r2SCAN meta-GGA run on B-vanadia finished: mean interatomic distance between vanadium and its 6 nearest neighbouring atoms = 1.907 Å
r2SCAN+D3(BJ) run on TaVCdBr6 (Cm) finished: mean interatomic distance between vanadium and its 6 nearest neighbouring atoms = 2.653 Å, mean interatomic distance between tantalum and its 6 nearest neighbouring atoms = 2.682 Å
r2SCAN meta-GGA run on NbV3Mo2Si4 (Amm2) finished: mean interatomic distance between vanadium and its 6 nearest neighbouring atoms = 2.515 Å
r2SCAN meta-GGA run on Ta2Nb3VGe4 (Amm2) finished: mean interatomic distance between vanadium and its 6 nearest neighbouring atoms = 2.605 Å
r2SCAN+D3(BJ) run on TaV2SnS8 (P2/m) finished: mean interatomic distance between vanadium and its 6 nearest neighbouring atoms = 2.417 Å
r2SCAN meta-GGA run on V5S8 (pentavanadium octasulfide) (C2/m) finished: mean interatomic distance between vanadium and its 6 nearest neighbouring atoms = 2.420 Å